When the polar Pca2₁ phase of ZrO₂ with 3.12 cat.% Sr and 6.25 cat.% Ta (stress-free, Zr₂₉Ta₂SrO₆₄ SQS supercell, one configuration) is calculated with r2SCAN+rVV10, the Born effective charge Z* of Ta (average) is 6.30 e, the Born effective charge Z* of Zr (average) is 5.38 e, the Born effective charge Z* of Sr (average) is 2.64 e and the Born effective charge Z* of O (average) is -2.68 e.